Calculated properties

With HSE06, we obtain for a zirconium-for-lanthanum substitution in AgLa3O6 in P2/m, No. 10 (site 2n at 0.39 0.5 0.23) (remark: further charges may be stable) a (+1/0) donor level above the valence band of 1.65 eV and a (+1/0) donor level below the conduction band of 0.81 eV.

With HSE06, we obtain for a (010) slab of wurtz-stannite CZSiS (outermost layer Cu2S2, subsurface SiS, from the bulk band edges) an E_vac − E_VBM of 5.74 eV.

With r²SCAN+rVV10, we obtain for a (331) slab of TaCs2Cl6 in Fm-3m, No. 225 (outermost layer 2 Cl, subsurface CsCl, from the bulk band edges) an E_vac − E_VBM of 4.27 eV.

With HSE06, we obtain for interstitial H in Sr2BiV3O11 in P-1 a (+1/0) donor level above the valence band of 2.47 eV and a (+1/0) donor level below the conduction band of 1.58 eV.